formula, symmetry, case, method, remark, result
MgSnZr2(100), "I4/mmm, tetragonal", 4.3 Å thick film, DFT (PBEsol), -, E_surf 1.44 J/m²
CaO2Zn, "Pnma, orthorhombic", -, DFT (PBEsol), -, volume per atom 11.8 Å³/atom
Nb6PtAl, Pm-3, -, DFT (PBEsol), -, density of states N(E) averaged over approximately EF ± 0.4 eV 1.158 states/eV per atom
AgLa5Pb3, "P6_3/mcm, hexagonal", -, DFT (PBEsol), -, K0 51 GPa
Ir4Nb5Zn, "P4/mmm, tetragonal", -, PBEsol+DMFT, -, largest long-lived d-shell local moment in the paramagnetic state 0.153 μB; highest instantaneous on-site magnetic moment of the d electrons 1.745 μB
Pb5S6Sn(110), "P2/m, monoclinic", 7.2 Å thick film, MACE-MPA-0 (machine-learned potential), -, E_surf 0.26 J/m²
Cu11In9, "P2/m, monoclinic", -, DFT (PBEsol), -, density of states N(E) averaged over approximately EF ± 0.4 eV 0.254 states/eV per atom
GeO4Ti, "P2_12_12, orthorhombic", "Ga_Ge, 1 of 8 replaced", WC, doubtful: it includes the strain energy of another functional's geometry, ΔE_sub 0.92 eV
AuCrPt6, "P4/mmm, tetragonal", -, r2SCAN meta-GGA, -, lattice parameter a 3.929 Å; lattice constant c 7.917 Å
B2BaO7Sb2, "R32, rhombohedral", "Hf_Sb, 1 of 8 replaced", r2SCAN+D3(BJ), -, ΔE_sub -2.56 eV
Ir3RhSi4, "Pm, monoclinic", "neutral Ir_i, 32-site supercell, all Δμ = 0 relative to the elemental phases", DFT-LDA, doubtful: it includes the strain energy of another functional's geometry, energy of formation 2.46 eV
NiSn5Y3(10-10), "P-62m, hexagonal", 13.3 Å thick film, r2SCAN meta-GGA, -, density of states N(E) averaged over approximately EF ± 0.2 eV 0.480 states/eV per atom
As2Sb2Te2Se, P21/m, -, rVV10, -, volume per atom 29.2 Å³/atom
HfNi2Si2, "P4/nmm, tetragonal", "Zr_Hf, 1 of 8 replaced", MS-PBEl, -, density of states N(E) averaged over approximately EF ± 0.4 eV 0.446 states/eV per atom
Hf2S5Te3Zr2, "P1, triclinic", "neutral V_S (site 2 of 5), 24-atom simulation cell", r2SCAN+rVV10+SOC, -, density of states N(E) averaged over approximately EF ± 0.4 eV 0.380 states/eV per atom
Ge3HfPd3Sc2(110), "Amm2, orthorhombic", 3.7 Å thick film, HSE06 hybrid DFT, doubtful: it includes the strain energy of another functional's geometry, E_surf 1.78 J/m²
Ga5Al2As5Sb2, Cm, "neutral Sb vacancy (next to 3 Al and 1 Ga), 42-atom cell, from the pure elements", r2SCAN meta-GGA, doubtful, energy of formation 2.78 eV
Rb4AuICl2, P2/m, "S substituting for Cl (site 2 of 2), 1 in 8", PET-OMat-S+D3(BJ) (machine-learned potential), -, ΔE_sub 2.75 eV
Br5Cs2MoO(100), "I4mm, tetragonal", 11.2 Å thick film, HSE06 hybrid DFT, -, mean nearest-neighbor separation 2.623 Å; film thickness measured between the outermost atomic centers 11.19 Å; shortest interatomic distance 1.653 Å
AuCu2In, "I-4m2, tetragonal", "Ag_Au, 1 of 9 replaced", DFT (PBEsol), -, density of states N(E) averaged over approximately EF ± 0.4 eV 0.291 states/eV per atom
B3Ga2N5, "Cm, monoclinic", "neutral V_N (site 5 of 5), 30-atom simulation cell", rMS-RPBEl, -, M_tot per cell 1 μB; largest local spin magnetic moment μ_spin 0.140 μB
Co20FePd9, "P31m, trigonal", -, r2SCAN meta-GGA, -, lattice parameter a 4.516 Å; lattice constant c 20.76 Å
Ba2NbO6Tl, "C2/m, monoclinic", "Cl_O (4-fold site), 1 of 24 replaced", r2SCAN+D3(BJ), -, theoretical max. energy gap near EF 1.637 eV; theoretical energy gap between occupied and unoccupied states 0.000 eV
AlMo2N4W(11-20), "P3m1, trigonal", 5.9 Å thick film, HSE06 hybrid DFT, -, theoretical band gap 0.50 eV
Pd5V(010), "Cmmm, orthorhombic", 11.4 Å thick film, r2SCAN+rVV10, -, density of states N(E) averaged over approximately EF ± 0.2 eV 0.958 states/eV per atom; spin polarisation in the vicinity of the Fermi level 37.61 %; largest local spin magnetic moment μ_spin 1.508 μB
CdI3, "C2, monoclinic", "neutral V_Cd, 32-atom cell, Cd-rich growth conditions", HSE06 hybrid DFT, doubtful: it includes the strain energy of another functional's geometry, energy of formation 3.42 eV
CaCuMg(110), "P2_1/c, monoclinic", 8.3 Å thick film, DFT (PBEsol), -, workfunction 2.95 eV
NiSiZr(100), "Imm2, orthorhombic", 3.9 Å thick film, MS1, doubtful: it includes the strain energy of another functional's geometry, E_surf 2.24 J/m²
TiSiO4, I41md, -, DFT (PBEsol), -, theoretical band gap 1.53 eV
Mg2Zn3Se5, I-4m2, -, HISS, -, theoretical min. direct gap 3.179 eV
ordered PbS0.25Se0.75, "Pmm2, orthorhombic", "neutral Se_i, 32-atom simulation cell", HISS+SOC, -, theoretical energy gap between occupied and unoccupied states 0.186 eV
wurtzite BeO, -, -, TASK, -, median energy of optical transitions 17.29 eV